Computed values

Cu1 In1 Mg2 S4 (I-42m, no. 121), (100) surface, 8.4-Å-thick slab
functional: DFT-HSE06
mean distance to the nearest neighbour: 2.386 Å
distance between the film's outermost nuclei: 8.262 Å
shortest distance between two atoms: 2.132 Å

Co5InAl4 (P4/mmm), (101) surface, 11.1 Å film
functional: DFT-r2SCAN
mean distance to the nearest neighbour: 2.441 Å
distance between the film's outermost nuclei: 10.61 Å
shortest distance between two atoms: 2.342 Å

La1 Zr8 (I4/mmm, no. 139), (001) surface, 6.8-Å-thick slab
functional: DFT-r2SCAN
mean distance to the nearest neighbour: 3.093 Å
distance between the film's outermost nuclei: 5.467 Å
shortest distance between two atoms: 3.043 Å

Ag5 Cu2 (R-3m, no. 166), (11-20) surface, 5.6-Å-thick slab
functional: DFT-r2SCAN
mean distance to the nearest neighbour: 2.632 Å
distance between the film's outermost nuclei: 4.270 Å
shortest distance between two atoms: 2.404 Å

C2 Ge5 Si3 (Imm2, no. 44), (100) surface, 3.6-Å-thick slab
functional: DFT-r2SCAN
mean distance to the nearest neighbour: 2.081 Å
distance between the film's outermost nuclei: 4.313 Å
shortest distance between two atoms: 1.871 Å

TiPd8 (I4/mmm), (001) surface, 5.8 Å film
functional: DFT-r2SCAN
mean distance to the nearest neighbour: 2.656 Å
distance between the film's outermost nuclei: 3.961 Å
shortest distance between two atoms: 2.605 Å

Ta4WC5, (100) film, about 14 Å thick ({211} on the underlying cubic axes), with Nb for the outermost Ta
functional: DFT-PBEsol
mean distance to the nearest neighbour: 2.124 Å
height between the outermost atoms: 12.30 Å
distance from a replaced site to the nearest atom of the rest of the film: 2.045 Å

Co1 Fe3 Ni3 (R3m, no. 160), (11-20) surface, 4.9-Å-thick slab
functional: DFT-PBEsol
mean distance to the nearest neighbour: 2.361 Å
distance between the film's outermost nuclei: 3.784 Å
shortest distance between two atoms: 2.314 Å